Computed values

Task: estimate the rev-vdW-DF2 result for an ordered monolayer of the phosphonic acid C11H23O3P (R-PO(OH)2 → RPO3H* + ½ H2, R = undec-10-enyl) on pristine (0001) facet of Co (molecules packed at 4.76 per nm², 1 to a cell) (remark: not checked against measurements; uncertain by about 0.2 μB).
Answer: coating-induced spin moment change of the ferromagnetic slab 0.0 μB per molecule